the (100) Hf4Fe surface (space group I4/m) (7.7 Å film) was studied in HISS, where its work function equals 3.46 eV.